First-principles data

With HSE12s, we obtain for the (110) facet of Ag$_{2}$Cu$_{3}$F$_{8}$ (C2/m, no. 12) (15.3 Å thick) (remark: doubtful: the cells may differ in a second way, such as a distortion that only some of them made, so their differences needn't come from the stated change) a calculated energy band gap of 4.19 eV.
With MACE-MPA-0 (machine-learned potential), we obtain for AlGaNa$_{2}$O$_{4}$ (I-4, no. 82) a G$_{Hill}$ of 35.73 GPa, a Hill-averaged Young's modulus of 92.24 GPa, a C11 of 139.6 GPa, a C12 of 41.71 GPa, a C13 of 63.37 GPa and a C33 of 72.93 GPa.
Calculations on Sr6NiPt (P312) with r2SCAN yield a mean atomic volume of 41.8 A^3/atom.
With PBEsol+DMFT, we obtain for DyFe₄Si₂ (P4₂/mnm) a largest persistent d-electron local moment in the paramagnet of 0.695 Bohr magnetons, a max. instantaneous d moment of 1.885 Bohr magnetons and a quasiparticle mass enhancement 1/Z of 1.941.
Calculations on neutral antisite germanium on the niobium sublattice (next to 2 Ge and 12 Nb) in GeNb$_{8}$ (Fmmm, no. 69) (supercell size: 36 atoms, chemical potential limit: Ge-rich) with r²SCAN+SOC (remark: doubtful: it includes the strain energy of another functional's geometry) yield a formation enthalpy of -1.09 eV.
With r2SCAN, we obtain for the (10-10) facet of Cu$_{3}$SiTi$_{2}$ (P6$_{3}$/mmc, no. 194) (4.2 Å thick) (remark: doubtful) a surface energy γ of 2.07 J m-2.
Calculations on aluminum-site silicon (site 1 of 2) in montebrasite (AlHLiO$_{5}$P) (substitution level 1/4) with DD-RSH-CAM yield a calculated widest gap in the density of states around E$_{F}$ of 6.170 eV, a calculated occupied-unoccupied gap of 3.120 eV, a net spin magnetic moment per cell of 1 Bohr magnetons and a highest spin moment of any atom of 0.343 Bohr magnetons.
Calculations on nickel-site cobalt in AgInNi$_{4}$ (F-43m, no. 216) (substitution level 1/16) with PBEsol (remark: doubtful) yield a relative change in mean atomic volume of 0.046 %.
Calculations on BiLuO$_{3}$ (R3c, no. 161) with r²SCAN+D4 yield a mean atomic volume of 15.0 A^3/atom.
Calculations on a neutral missing phosphorus atom in MnPRb (P4/nmm, no. 129) (24-atom host supercell, chemical potentials taken from the elemental phases) with PBEsol (remark: doubtful: the run may have ended in a false, metastable or unconverged electronic or spin state) yield a formation enthalpy of 3.79 eV.
With optB88-vdW, we obtain for Sb substituting for Pd in PdAl2 (Fm-3m) (1 in 16) (remark: doubtful) an average DOS within approximately ±0.4 eV of the Fermi level of 0.343 states/eV per atom.
With PET-OMAD-S (machine-learned potential), we obtain for In$_{5}$Rh$_{2}$Zn (P4$_{2}$/m, no. 84) a G$_{Hill}$ of 41.74 GPa, a Hill-averaged Young's modulus of 108.8 GPa, a C11 of 147.5 GPa, a C12 of 64.62 GPa, a C13 of 74.46 GPa and a C33 of 112.2 GPa.